{"compound": "CoPdGe", "space_group": "P-62m", "method": "r2SCAN", "shear modulus [GPa]": 57, "Young's modulus [GPa]": 153}
{"compound": "beta-MoSi2", "space_group": "P6222", "observed": "MoSi2 (I4/mmm): shear modulus = 191 GPa, Young's modulus = 406.9 GPa (ceramic, about 5% porosity)", "method": "r2SCAN", "shear modulus [GPa]": 165, "Young's modulus [GPa]": 397}
{"compound": "full-Heusler Fe2TiGe", "space_group": "Fm-3m", "method": "r2SCAN", "shear modulus [GPa]": 149, "Young's modulus [GPa]": 368}
{"compound": "lithium iron(III) pyrophosphate (LiFeP2O7)", "space_group": "P2_1", "method": "r²SCAN+U", "shear modulus [GPa]": 47, "Young's modulus [GPa]": 115}
{"compound": "TiTc2O6", "space_group": "Pbcn", "system": "non-spin-polarized", "method": "r²SCAN+U", "shear modulus [GPa]": 116, "Young's modulus [GPa]": 301}
{"compound": "Ti2NiB3", "space_group": "R-3m", "method": "r2SCAN", "shear modulus [GPa]": 117, "Young's modulus [GPa]": 299}
{"compound": "Li2Fe3N3", "space_group": "Cm", "method": "r2SCAN", "shear modulus [GPa]": 56, "Young's modulus [GPa]": 147}
{"compound": "Mn2ZnC", "space_group": "P6_3/mmc", "method": "r2SCAN", "shear modulus [GPa]": 98, "Young's modulus [GPa]": 239}
{"compound": "Lu2BeO4", "space_group": "I4/mmm", "method": "r2SCAN", "shear modulus [GPa]": 132.4, "Young's modulus [GPa]": 329}
{"compound": "Cs2Rb2HgS2", "space_group": "R-3m", "method": "r²SCAN+rVV10", "shear modulus [GPa]": 9, "Young's modulus [GPa]": 24}
{"compound": "Fe5PdSb4", "space_group": "Cm", "method": "r2SCAN", "shear modulus [GPa]": 25, "Young's modulus [GPa]": 67}
{"compound": "CdC2Br2", "space_group": "P-3m1", "method": "r²SCAN+D4", "shear modulus [GPa]": 23, "Young's modulus [GPa]": 57}
{"compound": "V11Mn8Al5", "space_group": "Cmmm", "method": "r2SCAN", "shear modulus [GPa]": 84, "Young's modulus [GPa]": 198}
{"compound": "Fr2SbH", "space_group": "Cmcm", "method": "r²SCAN+rVV10", "shear modulus [GPa]": 8, "Young's modulus [GPa]": 21}
{"compound": "PbZrF8", "space_group": "I-4m2", "method": "r2SCAN", "shear modulus [GPa]": 36, "Young's modulus [GPa]": 94}
{"compound": "VSiSe3", "space_group": "R-3", "method": "r²SCAN+rVV10", "shear modulus [GPa]": 22, "Young's modulus [GPa]": 55}